bare Cu2O(111), surface Cu atom (bonded to O, and to Cl of the adsorbate; 0.5 Å below the adsorbate-free surface's top heavy atom) beside reacted AlMe2Cl (split into CH3AlCl (on Cu and O) and CH3O (with O from the slab, with no bond to the surface)), coverage 0.81 per nm²; r2SCAN+rVV10 (remark: another termination may be more stable; the surface is metastable, as it has a lower form; other products may be lower); d_Cu-O: 1.86 Å; d(Cu–Cl_ads): 2.20 Å